Computed values

Compound & Symmetry & Method & Result \\
\hline
Co$_{3}$Cr(PO$_{4}$)$_{4}$ & Pm, #6 & r2SCAN+U & formation enthalpy -2.0 eV per atom \\
C4H12Cu3N20 & P-1 & r2SCAN+rVV10 & electron effective mass m* 9.80 m_0 \\